First-principles data

## Zr3CN2 (C2/c)
r²SCAN results
shortest Zr–C bond length: 2.29 Å
shortest Zr–N bond length: 2.30 Å

## K2Sc2NpS6 (C2/m)
r2SCAN+rVV10 results
conduction-band effective mass: 4.40 m0

## Mg4Pd3 (R-3)
r²SCAN results
electronic density of states at the Fermi level N(E_F): 0.31 per eV per atom

## Ba2AgCuS2F2 (P-4m2)
r2SCAN shifted to the HSE06 gap results
refractive index at 589 nm (E ⊥ c): 2.34
real part of the refractive index for E ∥ c at 589 nm: 2.22